First-principles data

| Compound | Symmetry | Case | Method | Vacuum work function [eV] |
|---|---|---|---|---|
| NbIr | P4/mmm | (101) surface | r²SCAN | 4.23 |
| Pd5TaTe2(001) | I4/mmm | - | r²SCAN | 4.36 |
| Ru2Tm3La2(100) | C2/c | - | GGA-PBEsol | 2.89 |
| Cu3Mg2Ge(10-12) | P6_3/mmc | - | r²SCAN | 3.54 |
| BiPbPt(110) | F-43m | - | r²SCAN+rVV10 | 4.21 |
| Pd5Ge3(20-1) | C2/c | - | r²SCAN | 4.59 |
| Sc4Nb4F27 | I4/mmm | (001) surface | r²SCAN | 5.38 |
| ω-phase Al7Cu2Fe(102) | - | ISPIN = 1 | r²SCAN | 4.20 |
| Fe3GaSi2 | P6/mmm | (30-31) surface | r²SCAN | 4.55 |
| GaPtSrBaO2(001) | P4/nmm | - | r²SCAN | 1.67 |
| Ga2Zr3N2(0001) | R-3m | - | r²SCAN | 4.18 |
| Sn5InPt3(21-1) | C2/c | - | r²SCAN | 4.53 |